Simulation summary

Holes in In2O(AsO4) (space group P-1) was studied in HSE06 + spin-orbit coupling, where its absolute Seebeck coefficient S(T = 900 K) at doping level N = 1e+18 cm⁻³ equals 790 μV K⁻¹, its absolute Seebeck coefficient S(T = 900 K) at doping level N = 1e+19 cm⁻³ equals 592 μV K⁻¹, its absolute Seebeck coefficient S(T = 900 K) at doping level N = 1e+20 cm⁻³ equals 393 μV K⁻¹ and its absolute Seebeck coefficient S(T = 900 K) at doping level N = 1e+21 cm⁻³ equals 196 μV K⁻¹.

N-type conduction in NaErS2 (space group R-3m, No. 166) was studied in HSE06, where its absolute Seebeck coefficient S(T = 900 K) at doping level N = 1e+18 cm⁻³ equals -675 μV K⁻¹, its absolute Seebeck coefficient S(T = 900 K) at doping level N = 1e+19 cm⁻³ equals -477 μV K⁻¹, its absolute Seebeck coefficient S(T = 900 K) at doping level N = 1e+20 cm⁻³ equals -282 μV K⁻¹ and its absolute Seebeck coefficient S(T = 900 K) at doping level N = 1e+21 cm⁻³ equals -115 μV K⁻¹.

Within HSE06 + spin-orbit coupling, hole transport in K2SrBe2F8 (space group R-3m, No. 166) (remark: The holes are so heavy that they may hop rather than move in bands, which the calculation assumes) is found to have an absolute Seebeck coefficient S(T = 900 K) at doping level N = 1e+18 cm⁻³ of 924 μV K⁻¹, an absolute Seebeck coefficient S(T = 900 K) at doping level N = 1e+19 cm⁻³ of 726 μV K⁻¹, an absolute Seebeck coefficient S(T = 900 K) at doping level N = 1e+20 cm⁻³ of 528 μV K⁻¹ and an absolute Seebeck coefficient S(T = 900 K) at doping level N = 1e+21 cm⁻³ of 331 μV K⁻¹.

Within r2SCAN + spin-orbit coupling, n-type conduction in La4O4Se2S (space group Amm2, No. 38) is found to have an absolute Seebeck coefficient S(T = 900 K) at doping level N = 1e+18 cm⁻³ of -661 μV K⁻¹, an absolute Seebeck coefficient S(T = 900 K) at doping level N = 1e+19 cm⁻³ of -463 μV K⁻¹, an absolute Seebeck coefficient S(T = 900 K) at doping level N = 1e+20 cm⁻³ of -271 μV K⁻¹ and an absolute Seebeck coefficient S(T = 900 K) at doping level N = 1e+21 cm⁻³ of -101 μV K⁻¹.